First-principles data

BaNi$_2$P$_2$ (space group I4/mmm) by PBEsol+SOC → electronic density of states near the Fermi level (within about 0.2 eV) 0.738 states/eV per atom
wurtzite indium antimonide (space group P6$_3$mc), (0001) biaxial strain, ε = +2% by r²SCAN → strain perpendicular to the (0001) plane -0.906 %